Formula  Space group  Theory  Volume per atom [Å³ per atom]
monoclinic Ti2WPtSi4  Pm  PET-OMat-S (machine-learned potential)  15.0